At the LDA level, SrCaMg₂Cu₄ [P4/mmm] shows a computed band gap of 0.0 eV. At the SCAN0 level, SrPbMgH6 [P3m1] (+1.2% shear strain between [0001] and [1-100]) shows a computed band gap of 3.1 eV. At the HSE06@PBE level, Ga₂Al₄P₅As [Cm] shows a computed band gap of 2.1 eV. At the M05-2X level, Rb₂PbCl₄ [C2/m] shows a computed band gap of 6.7 eV.